Ag on Zn's site next to Al on Zn's site in wurtzite ZnO in P63mc (charge +1, spin 1/2, about C1 symmetry, nucleus: Zn with 4 O at 1.96 to 1.98 Å, 3.15 Å from the atom with the most spin) was studied in PBEsol on HSE06 geometries (remark: the isotropic part lacks core polarization), where its isotropic hyperfine coupling constant of ⁶⁷Zn equals -4.97 MHz and its ⁶⁷Zn anisotropic hyperfine constant b (A∥ = a + 2b) equals -1.94 MHz.

Within DD-PBE0 on HSE06 geometries, Ti on In's site next to Zn on In's site in bixbyite In2O3 in Ia-3 (charge +1, spin 1/2, on the In site with 6 O at a mean 2.19 Å and the In site with 6 O at a mean 2.19 Å, about C1 symmetry, nucleus: Zn with 4 O at 1.98 to 2.13 Å, part of the defect, 2.68 Å from the atom with the most spin) (remark: a lower, rearranged state exists; the isotropic part lacks core polarization) is found to have an isotropic hyperfine coupling constant of ⁶⁷Zn of -15.9 MHz and a ⁶⁷Zn anisotropic hyperfine constant b (A∥ = a + 2b) of 1.09 MHz.

A substitutional Zn impurity at the Al site neighboring a substitutional Zn impurity at the Al site (Zn$_\text{Al}$–Zn$_\text{Al}$) in corundum (Al$_2$O$_3$) (charge -1, spin 1/2, about C1 symmetry, nucleus: Zn with 6 O at 1.92 to 2.16 Å, part of the defect, 2.08 Å from the atom with the most spin) was studied in HSE06 (remark: HSE06, which gave the structure, may spread the hole too far; the isotropic part lacks core polarization), where its isotropic hyperfine coupling constant of ⁶⁷Zn equals -41.9 MHz and its ⁶⁷Zn anisotropic hyperfine constant b (A∥ = a + 2b) equals 10.3 MHz.

Zn on Sn's site next to a vacancy of O in rutile SnO2 in P42/mnm (charge +1, spin 1/2, about Cs symmetry, nucleus: Zn with 4 O at 1.93 to 2.07 Å, part of the defect, 2.3 Å from the atom with the most spin) was studied in HSE06 (remark: the isotropic part lacks core polarization), where its isotropic hyperfine coupling constant of ⁶⁷Zn equals -4.54 MHz and its ⁶⁷Zn anisotropic hyperfine constant b (A∥ = a + 2b) equals 0.21 MHz.

A substitutional Y impurity at the Al site neighboring a substitutional Zn impurity at the Al site (Y$_\text{Al}$–Zn$_\text{Al}$) in wurtzite AlN in P6$_3$mc (charge 0, spin 1/2, about Cs symmetry, nucleus: Zn with 4 N at 1.97 to 2.07 Å, part of the defect, 2.07 Å from the atom with the most spin) was studied in HSE06 (remark: the isotropic part lacks core polarization), where its isotropic hyperfine coupling constant of ⁶⁷Zn equals -35.2 MHz and its ⁶⁷Zn anisotropic hyperfine constant b (A∥ = a + 2b) equals 4.94 MHz.

A substitutional Zn impurity at the Ga site neighboring interstitial F (Zn$_\text{Ga}$–F$_\text{i}$) in α-GaN (charge -1, spin 1/2, about Cs symmetry, nucleus: Zn with 3 N at 1.95 to 2.02 Å and 1 F at 1.96 Å, part of the defect, 2.91 Å from the atom with the most spin) was studied in PBEsol on HSE06 geometries (remark: the isotropic part lacks core polarization), where its isotropic hyperfine coupling constant of ⁶⁷Zn equals -0.30 MHz and its ⁶⁷Zn anisotropic hyperfine constant b (A∥ = a + 2b) equals 0.35 MHz.